{"formula": "CaCrCuAs2", "sg": "I-4m2", "xc": "DFT-r2SCAN", "E_f [eV/atom]": -0.60}
{"formula": "HfZr2NiPd3As4", "sg": "Pm", "xc": "DFT-r2SCAN", "E_f [eV/atom]": -0.88}
{"formula": "MgVF5", "sg": "No. 15", "xc": "r2SCAN+U", "E_f [eV/atom]": -3.44}
{"formula": "TlMnInBr6", "sg": "No. 163", "xc": "r2SCAN+U+rVV10", "E_f [eV/atom]": -1.06}
{"formula": "Ba8MgAu4", "sg": "No. 12", "xc": "DFT-r2SCAN", "E_f [eV/atom]": -0.48}
{"formula": "CaTiGe3", "sg": "P63/mmc", "xc": "DFT-r2SCAN", "E_f [eV/atom]": -0.51}
{"formula": "LaMgPd2In4", "sg": "No. 38", "xc": "DFT-r2SCAN", "E_f [eV/atom]": -0.61}
{"formula": "ScPdPt", "sg": "No. 63", "xc": "DFT-r2SCAN", "E_f [eV/atom]": -1.04}
{"formula": "Li2AgZnF6", "sg": "No. 1", "xc": "DFT-r2SCAN", "E_f [eV/atom]": -2.40}
{"formula": "ZrTiSi2", "sg": "Pmn21", "xc": "DFT-r2SCAN", "E_f [eV/atom]": -0.87}
{"formula": "Y4CuS2", "sg": "No. 63", "xc": "DFT-r2SCAN", "E_f [eV/atom]": -1.37}
{"formula": "Ag3Sb2F18", "sg": "No. 14", "xc": "r2SCAN+rVV10", "E_f [eV/atom]": -1.89}
{"formula": "uranyl hydroxide", "sg": "No. 61", "lab value": "formation enthalpy = -1533.8 kJ/mol (β, orthorhombic, 298.15 K)", "xc": "r2SCAN+rVV10", "E_f [eV/atom]": -2.31}
{"formula": "KLiBaBr4", "sg": "No. 11", "xc": "r2SCAN+rVV10", "E_f [eV/atom]": -2.12}
{"formula": "ScFeIn5", "sg": "No. 123", "xc": "DFT-r2SCAN", "E_f [eV/atom]": -0.19}
{"formula": "Cr2P5O15", "sg": "No. 13", "xc": "r2SCAN+U", "E_f [eV/atom]": -2.35}